Simulation summary

Formula; Symmetry; System; Functional; Remark; Result
RbCrVCl6; P312; -; DFT (LDA); -; maximum local spin moment 3.209 μ_B
Y₂Rh₂Zn(100); #15; 19.1 Å thin film; DFT-HSE06; -; mean density of states in a window of roughly ±0.2 eV centred on E_F 0.427 states/eV per atom
Ru₅Pt₃; #35; neutral platinum on the ruthenium site (Pt_Ru) (next to 6 Pt and 6 Ru), 32-atom supercell, Ru-rich conditions; DFT-r2SCAN; -; ΔE_f 0.15 eV
In₅Al₃As₈; #8; substitutional germanium impurity at the aluminum site (Ge_Al) (site 2 of 3), 1 out of 6; DFT-r2SCAN; -; "lattice parameter along the a axis 27.54 Å; length of lattice vector b 4.231 Å; lattice parameter c 7.292 Å; mean distance between the dopant and its 4 nearest neighbours 2.543 Å; change in average atomic volume 0.925 %"
CuTa2O6; P-1; -; DFT-r2SCAN; -; maximum local spin moment 0.683 μ_B
CrRh₆Pd; #123; -; TASK; doubtful; net magnetic moment μ 0.02 μB/atom
Ga₃B₂P₅; #160; substitutional zinc impurity at the gallium site (Zn_Ga) (site 3 of 3), 1 out of 9; DFT-r2SCAN; doubtful; "net μ_spin per cell 0.232 μ_B; maximum local spin moment 0.037 μ_B"
La₅Pt₂; #15; -; WC; doubtful: it includes the strain energy of another functional's geometry; E_form -0.65 eV atom⁻¹